Formula	System	Method	Remark	Arrhenius activation energy at 250 °C, relative to the adsorbed state [eV]	Common logarithm of the forward reaction rate coefficient (per second, from the adsorbed state) at 250 °C	log10 of the reactive sticking probability at 250 °C
amorphous Si3N4 with 4.3 NH2 and 4.3 NH per nm²	reaction N-H* + HfCl4 → N-HfCl3* + HCl at a full inhibitor layer of butanoic acid (bound by nPrCOOH + NH2* → C4H7O2* + NH3; 4.3 per nm²), 1.16 nm² cell, gas at 10 Pa	transition-state theory on ωB97M-V//r2SCAN+rVV10	not checked against measurements; from a constrained structure, not a true saddle; its edge-sharing tetrahedra may be unusually reactive; one patch of a glass that a learned potential made; the slab has a lower form; the true top may be higher; with estimated vibrations	1.59	-2.2	-7.3